| Compound | System | Theory | Remark | log10(k_max / s⁻¹) at 300 °C in 100 Pa N2, with k_max an upper bound on the rate constant |
|---|---|---|---|---|
| gas-phase reaction Al(MeCp)Cl2 → AlCl2 + MeCp | - | a collision-limit estimate on ωB97M(2)//PBE0-D3(BJ) with Lindemann falloff | not checked against measurements | -10.9 |
| gas-phase reaction SiH3CH2CHCH2 → CH2CHCH2 + SiH3 | - | a collision-limit estimate on ωB97M-V//PBE0-D3(BJ) with Lindemann falloff | not checked against measurements | -9.8 |
| gas-phase reaction Ti(N(CH3)2)4 → Ti(N(CH3)2)3 + N(CH3)2 | - | a collision-limit estimate on r²SCAN-D4//PBE0-D3(BJ) with Lindemann falloff | not checked against measurements | -9.7 |
| gas-phase reaction Ir(EtCp)(CO)2 → Ir(CO)2 + EtCp | - | a collision-limit estimate on r²SCAN-D4//PBE0-D3(BJ) with Lindemann falloff | not checked against measurements; spin-orbit coupling is treated only roughly | -15.1 |
| the gas-phase reaction dmbd → CH3C(CH2)C(CH2)CH2 + H | dmbd: 2,3-dimethylbutadiene | a collision-limit estimate on r²SCAN-D4//PBE0-D3(BJ) with Lindemann falloff | not checked against measurements | -14.9 |
| gas-phase reaction AlH2(iPr-amd) → AlH2(CH3) + CH3CH(CH3)NC(CH3)NCHCH3 | iPr-amd: N,N'-diisopropylacetamidinate | transition-state theory on PBE0-D3(BJ) with Lindemann falloff | the same calculation in ωB97M-V missed its lab check on main-group rates; the saddle lies below the separated products; a bond opens before this saddle, over an unknown barrier | -7.4 |
| gas-phase reaction Rh(CH2CHCHCH2)Cp → Rh(CH2CHCHCH)Cp + H | - | a collision-limit estimate on PBE0-D3(BJ) with Lindemann falloff | not checked against measurements | -18.4 |
| the gas-phase reaction Rh(acac)(cod) → Rh(cod) + acac | acac: acetylacetonate, cod: 1,5-cyclooctadiene | a collision-limit estimate on PBE0-D3(BJ) with Lindemann falloff | not checked against measurements | -15.7 |
| gas-phase reaction Al(CH3CH(CH2)CH3)2(acac) → Al(CH3CH(CH2)CH3)(CH3CHCH2)(acac) + CH3 | acac: acetylacetonate | a collision-limit estimate on ωB97M(2)//PBE0-D3(BJ) with Lindemann falloff | not checked against measurements | -12.1 |
| gas-phase reaction cyclo[C(CH3)(SiI3)CHCHCHCH] → MeCp + SiI3 | - | a collision-limit estimate on ωB97M-V//PBE0-D3(BJ) with Lindemann falloff | not checked against measurements | -3.7 |
| gas-phase reaction Sc(MeCp)3 → Sc(cyclo[C(CH2)CHCHCHCH])(MeCp) + cyclo[C(CH3)CHCH2CHCH] | - | transition-state theory on ωB97M-V//PBE0-D3(BJ) with Lindemann falloff | this method missed its lab check on main-group rates; the saddle lies below the separated products; a bond opens before this saddle, over an unknown barrier | -5.5 |
| gas-phase reaction MoOCl2 → MoOCl + Cl | - | a collision-limit estimate on ωB97M(2)//PBE0-D3(BJ) with Lindemann falloff | not checked against measurements | -25.3 |
| gas-phase reaction AlCpI2 → AlCpI + I | - | a collision-limit estimate on ωB97M-V//PBE0-D3(BJ) with Lindemann falloff | not checked against measurements | -10.9 |
| gas-phase reaction Al(CH3CH(CH2)CH3)2(CH2CHCH2) → Al(CH3CH(CH2)CH3)2 + CH2CHCH2 | - | a collision-limit estimate on CCSD(T)//PBE0-D3(BJ) with Lindemann falloff | not checked against measurements; the program warned about an electronic state | -6.4 |
| the gas-phase reaction CH3NCO → CH3 + NCO | - | a collision-limit estimate on CCSD(T)//PBE0-D3(BJ) with Lindemann falloff | not checked against measurements | -17.2 |
| gas-phase reaction MoHCp(CO)3 → MoHCp(CO)2 + CO | - | a collision-limit estimate on ωB97M(2)//PBE0-D3(BJ) with Lindemann falloff | not checked against measurements; a ground state's spin is unsure | -1.8 |